Simulation summary

compound; system; theory; remark; result
Si(100)-(2×1), with one F on each dimer atom; "etch step (*O)2(*SiF)SiF + HF(g) → (*O)(*SiF)SiF2 + *OH (HF breaking the Si-O back bond; O inserted in two of its back bonds), 1.18 nm² cell"; RPBE//r2SCAN+rVV10; r2SCAN+rVV10 missed its lab check on barriers; "forward barrier from the adsorbed state 0.85 eV; TS energy relative to isolated reactants 0.93 eV; reverse barrier height 1.15 eV; overall forward barrier (maximum energy rise between any two states in reaction order) 0.93 eV"
hydroxylated α-cristobalite SiO2(101) with 4.9 single silanols per nm²; "reaction O-AlMeCl* + H2O → O-AlCl(OH)* + CH4 (co-reactant's ligand exchange; following O-H* + AlMe2Cl → O-AlMeCl* + CH4; the grafted Al is bonded to one O and one OH of the surface), 1.63 nm² cell"; ωB97M-V//r2SCAN+rVV10 with a CCSD(T) cluster correction; r2SCAN+rVV10 missed its lab check on barriers; "E_a (relative to the adsorbed state) 1.36 eV; E_TS relative to separated reactants 0.33 eV; backward barrier from the adsorbed products 1.96 eV"
H-terminated Si0.5Ge0.5(100)-(2×1) (one H per dimer atom); "reaction BuSH → SBu* + H* (by S-H scission, opening one of the surface's Si-Ge bonds; BuSH = butanethiol), 1.22 nm² cell"; ωB97M-V//r2SCAN+rVV10; "r2SCAN+rVV10 missed its lab check on barriers; a higher saddle may lie on the way; one random arrangement of the alloy; the saddle covers only part of the step"; "activation energy E_a referenced to the adsorbed state 1.28 eV; E_TS relative to the separated reactants 0.80 eV"
clean Ge(001)-2x1; reaction Si3H8(g) → SiH(SiH3)2* + H* (dissociative adsorption) at neighbouring atoms of two dimers in one row (bare Ge and bare Ge), 2.56 nm² cell; RPBE//r2SCAN+rVV10; r2SCAN+rVV10 missed its lab check on barriers; "E_a (relative to the adsorbed state) 0.24 eV; E_TS relative to separated reactants 0.73 eV; activation energy of the reverse reaction 1.33 eV; max(E_j − E_i) over all states i and later states j of the reaction path 0.73 eV"